r2SCAN predicts that TaMoBeB (Amm2) has a bulk modulus of 265 GPa.
r2SCAN predicts that TbAsO4 (I41/amd) has a bulk modulus of 144 GPa.
r²SCAN+U gives Li4PbMnO6 (C2/c) a bulk modulus of 95 GPa.
r2SCAN predicts that MgZnSnO4 (Imma) has a bulk modulus of 155 GPa.
r2SCAN predicts that calcium squarate (CaC4O4) (I4/mcm) has a bulk modulus of 73 GPa.
r2SCAN predicts that Sc3Ir2 (I4/mmm) has a bulk modulus of 100 GPa.
r²SCAN+U predicts that K2NaMnO4 (P21/m) has a bulk modulus of 38 GPa.
r²SCAN+D4 predicts that Si5Te6 (R-3m) has a bulk modulus of 40 GPa.
r²SCAN+rVV10 gives Ag2ZnSiTe4 (I-4) a bulk modulus of 50 GPa.
r2SCAN predicts that Ba4ZrN4 (P-1) has a bulk modulus of 57 GPa.
r2SCAN predicts that Tb5As4S (I4/m) has a bulk modulus of 86 GPa.
PBEsol predicts that Ga2GeTe (I-42d) has a bulk modulus of 51 GPa.